* amorphous InGaZnO4 of low density (5.24 g/cm³), O atom (bonded to 3 Ga; 3.93 Å from the defect) at interstitial H (charge -1; as H on metal; nearest metals Zn at 1.7 Å, Zn at 1.8 Å, Ga at 3.3 Å, In at 3.5 Å and In at 3.6 Å): r²SCAN (remark: not checked against measurements; a learned potential made the glass; usually not the lowest form at this charge; includes a lasting rearrangement of the glass; without the cell's charged background, about 0.2 eV higher per unit of positive charge; with the core hole its sign may differ) O 1s binding energy shift in the initial-state approximation, relative to the O mean in the pristine film 0.26 eV, initial-state O 1s core-level binding energy shift relative to the same atom in the defect-free structure -0.03 eV